At the r2SCAN+D3(BJ) level, PtNO2F6 (Cmmm) (at 2 gigapascals) shows a b-axis length of 6.794 Å, a cell length c of 5.468 Å, a ρ_calc of 4.975 g/cm3, an average nearest-neighbour interatomic distance of 1.658 Å, a smallest first-neighbour distance of fluorine of 1.881 Å and a largest F–ligand distance in the first coordination shell of 1.898 Å.
According to r2SCAN+D3(BJ)-ATM, La2OSe2 (Ibam) has a hole effective mass (harmonic mean over directions) of 0.515 m_0.
According to DFT (PBEsol), LaCuSi (P-6m2) (on the lattice of LaZnSi) has a calculated bandgap energy of 0.00 eV.
According to HISS+SOC, Pb3Sn3S2Se4 (P-3m1) (uniaxial strain ∥ [1-100]: +2.25%, transverse dimensions constant) has an energy relative to the unstrained structure of 4.204 meV atom⁻¹ and a stress along the uniaxial loading direction (positive for tension) of 1.888 GPa.
At the PET-MAD-S 1.6 (machine-learned potential) level, Pb4Se2STe (Cm) shows a lowest optical phonon frequency at Γ (imaginary shown as negative) of 26.66 cm^-1.
At the HSE06 hybrid DFT level, RbKNa2Se2 (P4mm) shows a calculated minimum vertical band gap of 2.968 eV.
At the DFT (PBEsol) level, Li2PdIn (F-43m) shows a λ of 0.372 and an electron MFP at 300 K of 11.46 nm.
According to DFT (PBEsol), Y2AgSn (Amm2) has a bulk modulus K of 70 GPa.
According to r2SCAN meta-GGA, MgLaY (I4mm) has a unit cell dimension a of 5.396 Å, a cell length c of 25.89 Å, a ρ_calc of 4.443 g/cm3, an average nearest-neighbour interatomic distance of 3.378 Å, a smallest first-neighbour distance of magnesium of 3.257 Å and a largest Mg–ligand distance in the first coordination shell of 4.003 Å.
According to r2SCAN meta-GGA, ScNbMoGa (P4mm) (-0.5% biaxial strain in the (110) plane) has a unit cell dimension a of 3.343 Å, a cell length c of 6.254 Å, a ρ_calc of 7.211 g/cm3, an average nearest-neighbour interatomic distance of 2.781 Å, a smallest first-neighbour distance of molybdenum of 2.710 Å and a largest Mo–ligand distance in the first coordination shell of 2.913 Å.
According to DFT (PBEsol), LaRu2B2 (Fddd) has a formation energy from the elements of -0.50 eV atom⁻¹.
At the r2SCAN meta-GGA level, ordered CdS0.25Se0.75 (Pm) (remark: without LO-TO splitting) shows a highest Γ-point phonon frequency of 262 cm^-1.